Computed values

rVV10 run on monoclinic NbSeBr3 in P2/c, neutral interstitial niobium (Nb_i), 40-atom cell finished: total magnetization of the cell = 1 μB, maximum local spin moment = 0.691 μB
DFT (PBEsol) run on monoclinic RbInSeS in P2/m finished: electron band mass = 0.16 m₀
PET-OMat-S (machine-learned potential) run on triclinic In5SnSb2AsTe in P1 finished: transverse elastic wave velocity in the polycrystal = 1.799 km s⁻¹, θD^el = 181.7 K
DFT (PBEsol) run on BaInTeO6 in P312, neutral O vacancy, 27-atom cell finished: average outward displacement of the defect's nearest neighbors = 0.272 Å, displacement d_max of the most displaced host atom = 0.341 Å